Computed values

Task: estimate the r²SCAN with HSE06's shift result for non-crystalline Ti–Bi–Nb–O (17.9 at.% Ti, 14.1 at.% Bi, 3.2 at.% Nb and 64.9 at.% O) (remark: a learned potential made the glass).
Answer: calculated Tauc gap 3.64 eV and refractive index at 633 nm 2.439

Task: estimate the r²SCAN with HSE06's shift result for non-crystalline GeSbSe (atomic ratio Ge:Sb:Se = 25:15:60) (remark: a learned potential made the glass).
Answer: refractive index at 1550 nm 2.899